First-principles data

| formula | functional | remark | breaking Hf-C bond distance at the TS [Å] | imaginary frequency of the transition state (magnitude, rigid slab) [cm-1] | q$_{Bader}$(ads) at the TS [e] | ZPE correction to E$_{a}$,fwd [eV] |
|---|---|---|---|---|---|---|
| the reaction Hf(CH3NCH2)* → Hf* + CH3NCH2* on Hf/N-terminated HfN(100) | rev-vdW-DF2 | the program warned about an electronic state | 3.99 | 100 | -0.89 | -0.03 |